- wurtzite gallium nitride (#186), defect pair of Ca on the Ga site and Be on the Ga site (Ca_Ga–Be_Ga), charge -1, spin 1/2, about C1 symmetry, nucleus: Ga with 4 N at 1.92 to 1.96 Å, 1.96 Å from the atom with the most spin: DD-PBE0 on HSE06 geometries (remark: the isotropic part lacks core polarization) isotropic hyperfine parameter a(⁶⁹Ga) -91.1 MHz, Ga-69 dipolar hyperfine constant A_dip (A∥ = A_iso + 2A_dip) -1.27 MHz
- beta-Ga2O3 (C2/m), Ti on Ga's site next to interstitial H, charge +1, spin 1/2, on the Ga site with 6 O at a mean 2.00 Å, about C1 symmetry, nucleus: Ga with 4 O at 1.83 to 1.87 Å, 3.42 Å from the atom with the most spin: hybrid DFT (HSE06) (remark: the isotropic part lacks core polarization) isotropic hyperfine parameter a(⁶⁹Ga) 21.2 MHz, Ga-69 dipolar hyperfine constant A_dip (A∥ = A_iso + 2A_dip) 0.94 MHz
- zinc-blende gallium phosphide, antisite P on the Ga sublattice (P_Ga), charge +1, spin 1/2, about C3v symmetry, nucleus: Ga with 4 P at 2.36 Å, 5.87 Å from the atom with the most spin, mean of 3 alike: hybrid DFT (HSE06) (remark: the isotropic part lacks core polarization) isotropic hyperfine parameter a(⁶⁹Ga) 37.9 MHz, Ga-69 dipolar hyperfine constant A_dip (A∥ = A_iso + 2A_dip) 2.03 MHz
- zinc-blende gallium arsenide, defect pair of a missing As atom and Zn on the Ga site (v_As–Zn_Ga), charge +1, spin 1/2, about Cs symmetry, nucleus: Ga with 3 As at 2.40 to 2.41 Å, 4.24 Å from the atom with the most spin, mean of 2 alike: PBEsol on HSE06 geometries (remark: this charge is never the stable one; the isotropic part lacks core polarization) isotropic hyperfine parameter a(⁶⁹Ga) 20.8 MHz, Ga-69 dipolar hyperfine constant A_dip (A∥ = A_iso + 2A_dip) 17.3 MHz